| crystal | case | theory | remark | result |
|---|---|---|---|---|
| amorphous InZnO_x (In/Zn = 1/1) | hydroxyl's O at interstitial H (charge +1) | LAK ΔSCF on r2SCAN geometries | a learned potential made the glass; without the cell's charged background, about 0.2 eV higher per unit of positive charge; some sites aren't minima in HSE06; some sites include a lasting rearrangement of the glass | average O 1s binding energy shift of the 4 O atoms coordinated by 3 Zn, with respect to the O average in the defect-free film 1.50 eV |
| HfO2 film on the Si(001) substrate | O atom (bonded to 3 Hf at 2.02 to 2.07 Å; 3.2 Å from the defect's centre; 3.6 Å into the amorphous HfO2 from the interface) at a Si dangling bond (backed by two Si and one O) with added NH2 (charge 0; 0.4 Å into the amorphous HfO2 from the interface) in a stack | r2SCAN ΔSCF on HSE06 geometries | atoms' shifts narrowly missed their lab check; one small model of the interface | oxygen 1s binding energy minus its average over the interior of the amorphous HfO2 lacking the defect -0.45 eV |
| Hf0.5Zr0.5O2 (orthorhombic, (100) orientation) on SiO2 (amorphous) | O atom (bonded to 1 H at 0.98 Å, 1 Si at 1.67 Å and 1 Hf at 2.35 Å; bonded to the added H; 0.5 Å into the amorphous SiO2 from the interface) at an O vacancy with added 2 H (charge +4; 0.7 Å into the amorphous SiO2 from the interface) in a stack | HSE06 ΔSCF | atoms' shifts narrowly missed their lab check; one small model of the interface; the alloy is an ordered stand-in; the passivant doesn't stay bonded at the defect; includes this model's interface dipole | oxygen 1s binding-energy shift relative to the mean line inside defect-free orthorhombic Hf0.5Zr0.5O2 3.72 eV |
| amorphous In-Ga-Zn oxide (In:Ga:Zn = 2:1:3) | O atom (neighbours Ga at 1.91 Å (which has 4 O), Zn at 2.10 Å (4 O), Zn at 2.17 Å (4 O), In at 2.26 Å (5 O); 2.95 Å from the defect) at interstitial H (charge -1; as H on metal; nearest metals Zn at 1.7 Å, Zn at 1.8 Å, Zn at 1.9 Å, Ga at 3.5 Å and In at 3.5 Å) | r2SCAN ΔSCF | not checked against measurements; a learned potential made the glass; usually not the lowest form at this charge; includes a lasting rearrangement of the glass; without the cell's charged background, about 0.2 eV higher per unit of positive charge | O 1s core-level binding energy shift relative to the O average in the defect-free film 0.42 eV |
| hexagonal lanthanum(III) oxide | Zr–Hf defect pair (ZrLa–HfLa), charge +2, on the O site with 4 La at 2.37 to 2.45 Å, atom: O with 1 Hf at 2.16 Å, 1 Zr at 2.16 Å and 2 La at 2.53 Å, 2.2 Å from the defect | HSE06 ΔSCF on r2SCAN geometries | such values missed their lab check | O 1s core-level shift relative to the same site in the perfect crystal 0.68 eV; O 1s core-level binding energy shift relative to the average over O sites in the perfect crystal 0.81 eV |
| amorphous SiO2 with an amorphous Al2O3 overlayer | O atom (bonded to 1 Si at 1.69 Å and 2 Al at 1.87 to 1.88 Å; 2.8 Å from the defect's centre; 0.1 Å into the amorphous SiO2 from the interface) at an O vacancy with added 2 H (charge +2; 1.8 Å into the amorphous Al2O3 from the interface) in a stack | r2SCAN ΔSCF on HSE06 geometries | atoms' shifts narrowly missed their lab check; one small model of the interface; includes a wider rearrangement of the stack; includes this model's interface dipole | oxygen 1s binding energy minus its average over the interior of the amorphous Al2O3 lacking the defect 2.01 eV |
| HfO2/SiO2 on Si(001) | O atom (bonded to 2 Si at 1.60 to 1.61 Å with an angle of 135°; 4.0 Å from the defect's centre; 2.3 Å into the amorphous SiO2 from the SiO2/HfO2 interface nearest the channel's lower face) at an O vacancy (charge 0; 2.5 Å into the amorphous SiO2 from the Si/SiO2 interface at the channel's lower face) in a stack | HSE06 ΔSCF | atoms' shifts narrowly missed their lab check; one small model of the interface; atoms move off their sites | O 1s binding energy shift with respect to the same atom without the defect 0.05 eV |
| amorphous In-Ga-Zn-O (In:Ga:Zn = 4:1:1) | O atom (of those within 4 Å) whose 1s level changes most at interstitial H (charge -1) | HSE06 ΔSCF on r2SCAN geometries | not checked against measurements; a learned potential made the glass; without the cell's charged background, about 0.2 eV higher per unit of positive charge; some sites aren't minima in HSE06; some sites include a lasting rearrangement of the glass; most sites probably have a lower form | mean O 1s core-level binding-energy shift over 28 sites (relative to the O mean in the defect-free film) -0.32 eV; shift in O 1s core-electron binding energy (ΔCEBE) from the O average of the film without defects, minimum of 28 sites -1.08 eV; Eb(O 1s, highest of 28 sites) − Eb(O 1s, defect-free film mean) 0.70 eV; ΔBE(O 1s) vs. the defect-free film's O mean, avg. of the 3 sites bonded to 2 In + 1 Ga -0.10 eV; O 1s BE shift vs. the defect-free film's O mean (average of the 3 sites with 2 In, 1 Ga, and 1 Zn nearest neighbors) -0.27 eV; ΔBE(O 1s) vs. the defect-free film's O mean, avg. of the 4 sites bonded to 2 In + 1 Zn -0.77 eV |